Computed values

β-Si3N4(0001) slab terminated by 6.0 OH and 6.0 NH per square nanometer of surface, Si atom (in C3H9Si; bonded to 3 C, and to O of the surface) of the adsorbed product of the step O-H* + SiMe3(NMe2) → O-SiMe3* + HNMe2, surface coverage 0.67 nm⁻² by HSE06 ΔSCF on r²SCAN+rVV10 geometries (remark: not checked against measurements; the surface is metastable, as it has a lower form; the product may have lower forms) → chemical shift of the silicon 2p3/2 binding energy relative to Si with one N and 3 C neighbours in N,N-dimethyltrimethylsilylamine vapour 0.65 eV
CH3C(O)2CHC(CH3)O(ads) → CH3C(O)2CHC(CH2)O(ads) + H(ads) on the Rh(211) surface by RPBE//rev-vdW-DF2 → activation energy from the adsorbed reactant 0.51 eV
hydroxylated monoclinic ZrO2(-111), with 4.5 bridging OH per nm², reaction O-H* + Ru(tmm)(CO)3 → O-Ru(CO)3(tmm·H)* (Ru(tmm)(CO)3 = tricarbonyl(trimethylenemethane)ruthenium) at a full inhibitor layer of butanal (bound by butanal + H* → C4H9O*; 3.0 per nm²), 1.33 nm² cell by ωB97M-V//r²SCAN+rVV10 (remark: not checked against measurements) → ΔE_rxn (separated reactants → adsorbed products) 0.76 eV
a-WO3 surface (4.1 OH nm⁻²) representing the native oxide of tungsten, reaction MoO2(acac)2 → MoO2(acac)* + acac* (MoO2(acac)2 = bis(acetylacetonato)dioxomolybdenum), A = 1.46 nm² per cell by HSE06-D3(BJ)//r²SCAN+rVV10 (remark: not checked against measurements; one patch of a glass that a learned potential made) → ΔE_rxn (separated reactants → adsorbed products) -1.81 eV